a-In-Ga-O (cation ratio In:Ga = 1:2), O atom (bonded to 2 In and 1 Ga; 3.79 Å from the defect) at an O vacancy (charge +2; the missing O was bonded to 3 Ga; nearest metals Ga at 1.8 Å, Ga at 2.1 Å, Ga at 2.8 Å, In at 3.1 Å and Ga at 3.5 Å); LAK on r²SCAN geometries (remark: such values missed their lab check; a learned potential made the glass); quadrupole coupling C_Q of ¹⁷O 4.22 MHz
a-InGaZnO (In:Ga:Zn = 2:3:1), O atom (bonded to 1 In, 1 Ga and 1 Zn; to 1 In and 2 Ga without the defect; 1.98 Å from the defect) at an O vacancy (charge +2; the missing O was bonded to 1 In, 2 Ga and 1 Zn; nearest metals Zn at 2.2 Å, Ga at 2.3 Å, Ga at 2.3 Å, In at 2.5 Å and Ga at 3.3 Å); LAK on r²SCAN geometries (remark: such values missed their lab check; a learned potential made the glass; includes a lasting rearrangement of the glass); quadrupole coupling C_Q of ¹⁷O 4.80 MHz
amorphous In-Ga-Zn oxide (In:Ga:Zn = 5:1:6), O atom (of a hydroxyl; neighbours Zn at 2.06 Å (which has 4 O), Zn at 2.31 Å (5 O), In at 2.42 Å (6 O); H at 0.971 Å; 0.97 Å from the defect) at an O vacancy holding two H (charge +2; as one H on metal and a hydroxyl; the missing O was bonded to 4 Zn; nearest metals Zn at 1.9 Å, Zn at 1.9 Å, Zn at 2.0 Å, Zn at 2.0 Å and Ga at 3.6 Å); LAK on r²SCAN geometries (remark: such values missed their lab check; a learned potential made the glass); quadrupole coupling C_Q of ¹⁷O -6.65 MHz; field-gradient asymmetry η 0.41
amorphous In-Ga oxide (In:Ga = 1:5), O atom (bonded to 1 In and 2 Ga; 2.72 Å from the defect) at interstitial H (charge -1; as H on metal; nearest metals Ga at 1.5 Å, Ga at 2.2 Å, Ga at 2.6 Å, Ga at 3.2 Å and Ga at 3.3 Å); LAK on r²SCAN geometries (remark: such values missed their lab check; a learned potential made the glass; usually not the lowest form at this charge); quadrupole coupling C_Q of ¹⁷O 5.83 MHz
a-InGaZnO (In:Ga:Zn = 1:2:1), O atom (bonded to 1 In, 1 Ga and 1 Zn; 2.89 Å from the defect) at an O vacancy holding one H (charge -1; as H on metal; the missing O was bonded to 2 Ga and 1 Zn; nearest metals Ga at 1.4 Å, Ga at 2.1 Å, Zn at 2.6 Å, Ga at 2.9 Å and Ga at 3.1 Å); r2SCAN (remark: such values missed their lab check; a learned potential made the glass; it may ionize in a larger cell; metals trap two of the electrons, and in HSE06 such forms are almost never as stable as charge +1); quadrupole coupling C_Q of ¹⁷O 5.44 MHz; field-gradient asymmetry η 0.10
a-In-Zn-O (cation ratio In:Zn = 5:1), O atom (bonded to 2 In and 1 Zn; to 3 In and 1 Zn without the defect; 3.43 Å from the defect) at an O vacancy holding one H (charge -1; as H on metal; the missing O was bonded to 4 In; nearest metals In at 2.0 Å, In at 2.2 Å, In at 2.3 Å, In at 2.4 Å and Zn at 3.3 Å); r2SCAN (remark: such values missed their lab check; a learned potential made the glass; it may ionize in a larger cell; metals trap two of the electrons, and in HSE06 such forms are almost never as stable as charge +1); quadrupole coupling C_Q of ¹⁷O 4.27 MHz; field-gradient asymmetry η 0.61
amorphous Ga2O3, O atom (bonded to 3 Ga; 2.72 Å from the defect) at an O vacancy holding one H (charge +1; as H on metal; the missing O was bonded to 3 Ga; nearest metals Ga at 1.7 Å, Ga at 1.9 Å, Ga at 2.3 Å, Ga at 3.0 Å and Ga at 3.7 Å); r2SCAN (remark: such values missed their lab check; a learned potential made the glass); quadrupole coupling C_Q of ¹⁷O 4.72 MHz; field-gradient asymmetry η 0.43
amorphous In-Ga oxide (In:Ga = 3:1), O atom (bonded to 2 In and 1 Ga at 1.90 to 2.18 Å) (the lower in coupling of 2 such), defect-free, quenched sample 8; HSE06 on r²SCAN geometries (remark: such values missed their lab check; a learned potential made the glass; the sign means little, as η is near 1); quadrupole coupling C_Q of ¹⁷O 3.15 MHz
a-InGaZnO (In:Ga:Zn = 1:3:2), O atom (bonded to 1 Ga and 3 Zn; 2.83 Å from the defect) at an O vacancy holding one H (charge -1; as H on metal; the missing O was bonded to 2 Ga and 2 Zn; nearest metals Ga at 1.8 Å, Zn at 2.2 Å, Ga at 2.4 Å, Zn at 3.3 Å and Ga at 3.6 Å); LAK on r²SCAN geometries (remark: such values missed their lab check; a learned potential made the glass; metals trap two of the electrons, and in HSE06 such forms are almost never as stable as charge +1); quadrupole coupling C_Q of ¹⁷O 2.38 MHz
a-Ga-Zn-O (cation ratio Ga:Zn = 2:1), O atom (bonded to 2 Ga and 2 Zn; 3.80 Å from the defect) at an O vacancy (charge +2; the missing O was bonded to 2 Ga and 1 Zn; nearest metals Zn at 1.9 Å, Ga at 2.5 Å, Ga at 2.8 Å, Ga at 2.8 Å and Ga at 3.2 Å); r2SCAN (remark: such values missed their lab check; a learned potential made the glass); quadrupole coupling C_Q of ¹⁷O 1.76 MHz; field-gradient asymmetry η 0.37
a-InGaZnO (In:Ga:Zn = 10:1:1), O atom (bonded to 4 In at 2.13 to 2.28 Å) (the higher in coupling of 2 such), pristine, quenched model 6; HSE06 on r²SCAN geometries (remark: such values missed their lab check; a learned potential made the glass); quadrupole coupling C_Q of ¹⁷O 1.54 MHz
a-In-Zn-O (cation ratio In:Zn = 2:1), O atom (bonded to 3 In and 1 Zn; 3.09 Å from the defect) at an O vacancy (charge +2; the missing O was bonded to 3 In; nearest metals In at 2.4 Å, In at 2.5 Å, Zn at 2.8 Å, In at 3.2 Å and In at 3.4 Å); HSE06 on r²SCAN geometries (remark: such values missed their lab check; a learned potential made the glass); quadrupole coupling C_Q of ¹⁷O -3.23 MHz
a-InGaZnO (In:Ga:Zn = 3:2:1), O atom (bonded to 1 In and 2 Ga; 2.93 Å from the defect) at an O vacancy holding one H (charge +1; as H on metal; the missing O was bonded to 1 In, 1 Ga and 1 Zn; nearest metals Ga at 1.7 Å, In at 2.0 Å, Zn at 3.2 Å, Ga at 3.2 Å and In at 3.7 Å); HSE06 on r²SCAN geometries (remark: such values missed their lab check; a learned potential made the glass; includes a lasting rearrangement of the glass); quadrupole coupling C_Q of ¹⁷O 5.79 MHz
a-Ga-Zn-O (cation ratio Ga:Zn = 5:1), O atom (bonded to 2 Ga and 2 Zn at 1.82 to 2.24 Å), pristine, quenched model 4; HSE06 on r²SCAN geometries (remark: such values missed their lab check; a learned potential made the glass); quadrupole coupling C_Q of ¹⁷O 2.83 MHz
a-InGaZnO (In:Ga:Zn = 4:1:1), O atom (bonded to 4 In; 2.27 Å from the defect) at an O vacancy (charge +2; the missing O was bonded to 4 In; nearest metals In at 2.0 Å, In at 2.6 Å, In at 2.6 Å, In at 2.7 Å and In at 3.6 Å); LAK on r²SCAN geometries (remark: such values missed their lab check; a learned potential made the glass; includes a lasting rearrangement of the glass; the sign means little, as η is near 1); quadrupole coupling C_Q of ¹⁷O -0.89 MHz
a-In-Ga-O (cation ratio In:Ga = 2:1), O atom (bonded to 2 In and 1 Ga; 3.34 Å from the defect) at interstitial H (charge +1; as a hydroxyl; nearest metals Ga at 2.3 Å, In at 2.4 Å, Ga at 2.6 Å, In at 3.0 Å and In at 3.4 Å); r2SCAN (remark: such values missed their lab check; a learned potential made the glass); quadrupole coupling C_Q of ¹⁷O 4.61 MHz; field-gradient asymmetry η 0.48
a-Ga-Zn-O (cation ratio Ga:Zn = 1:1), O atom (bonded to 2 Ga and 1 Zn; 2.57 Å from the defect) at an O vacancy with one H 2.2 Å away (charge -1; as H on metal; the missing O was bonded to 2 Ga and 2 Zn; the metals nearest to the vacant site are Ga at 1.4 Å, Ga at 1.6 Å, Zn at 2.1 Å, Zn at 2.6 Å and Zn at 2.7 Å); LAK on r²SCAN geometries (remark: such values missed their lab check; a learned potential made the glass; metals trap two of the electrons); quadrupole coupling C_Q of ¹⁷O 4.46 MHz
low-density amorphous structure of InGaZnO4 at 5.24 grams per cubic centimetre, O atom (neighbours Ga at 1.84 Å (which has 4 O), Zn at 1.91 Å (4 O), Zn at 1.97 Å (5 O), In at 2.63 Å (4 O); H at 2.05 Å; 2.05 Å from the defect) at an O vacancy with one H 3.1 Å away (charge -1; as H on metal; the missing O was bonded to 1 In, 2 Ga and 1 Zn; the metals nearest to the vacant site are Zn at 1.6 Å, In at 2.0 Å, Ga at 2.3 Å, In at 3.2 Å and Ga at 3.4 Å); HSE06 on r²SCAN geometries (remark: such values missed their lab check; a learned potential made the glass; it may ionize in a larger cell; metals trap two of the electrons, and in HSE06 such forms are almost never as stable as charge +1; the sign means little, as η is near 1); quadrupole coupling C_Q of ¹⁷O 3.12 MHz; field-gradient asymmetry η 0.86
a-In-Ga-O (cation ratio In:Ga = 1:1), O atom (bonded to 1 In and 2 Ga; 3.51 Å from the defect) at an O vacancy holding one H (charge +1; as H on metal; the missing O was bonded to 3 In and 1 Ga; nearest metals In at 2.5 Å, In at 2.5 Å, In at 2.7 Å, Ga at 2.7 Å and In at 3.0 Å); HSE06 on r²SCAN geometries (remark: such values missed their lab check; a learned potential made the glass; includes a lasting rearrangement of the glass); quadrupole coupling C_Q of ¹⁷O 5.89 MHz
a-Ga-Zn-O (cation ratio Ga:Zn = 1:5), O atom (bonded to 1 Ga and 3 Zn; 3.66 Å from the defect) at an O vacancy holding one H (charge +1; as H on metal; the missing O was bonded to 2 Ga and 1 Zn; nearest metals Ga at 1.7 Å, Zn at 2.0 Å, Ga at 2.9 Å, Zn at 3.1 Å and Ga at 3.4 Å); HSE06 on r²SCAN geometries (remark: such values missed their lab check; a learned potential made the glass); quadrupole coupling C_Q of ¹⁷O -2.96 MHz